Calculated properties

| formula | system | functional | remark | result |
|---|---|---|---|---|
| Ta(HCl)NCl2 adsorbate on an ε-TaN(10-11) slab with N termination | - | RPBE//rev-vdW-DF2 | the same calculation in rev-vdW-DF2 missed its lab check; some starts fell apart, so it may be short-lived | formation energy (against Ta(s), HCl(g), NH3(g) and H2(g)) -4.04 eV |
| IrH(PF3)2 adsorbed on Si-terminated IrSi(011) (axes b < a < c) | - | RPBE//rev-vdW-DF2 | the same calculation in rev-vdW-DF2 missed its lab check | formation energy (against Ir(s), HF(g), PH3(g) and H2(g)) -4.25 eV |
| Al(CH3)3Cl adsorbed on Mo(111) | - | RPBE//rev-vdW-DF2 | the same calculation in rev-vdW-DF2 missed its lab check; some starts fell apart, so it may be short-lived | formation energy (against Al(s), CH4(g), HCl(g) and H2(g)) 0.00 eV |
| CH3C(C)CHC(C)CH2 on Ru(10-15) | - | rev-vdW-DF2 | this method missed its lab check | formation energy (against CH4(g) and H2(g)) 4.29 eV |
| Cu(CH3NC(CH3)NCH2)/Cu(111) | - | optB88-vdW//rev-vdW-DF2 | the same calculation in rev-vdW-DF2 missed its lab check | formation energy (against Cu(s), CH4(g), NH3(g) and H2(g)) 5.17 eV |
| CH3CHCHC on Rh(111) | - | rev-vdW-DF2 | this method missed its lab check | formation energy (against CH4(g) and H2(g)) 3.03 eV |
| cyclic CCHCHCHCHCH adsorbed on Al-terminated Al3Ti(110) | - | optB88-vdW//rev-vdW-DF2 | the same calculation in rev-vdW-DF2 missed its lab check | formation energy (against CH4(g) and H2(g)) 6.31 eV |
| Si vacancy near the interface of HfO2/SiO2 on Si0.75Ge0.25(001) strained to Si | 7.3 Å into the Si0.75Ge0.25 from interface 1, the upper (001) face of Si0.75Ge0.25 against SiO2, at a site bonded to 2 Ge + 2 Si, Fermi level at the VBM of Si0.75Ge0.25, against Si | HSE06 hybrid DFT | one site in one model; not converged with the cell's size; not checked against measurements | formation energy (charge 0) 3.48 eV; formation energy (charge -1) 3.84 eV; formation energy (charge -2) 4.56 eV |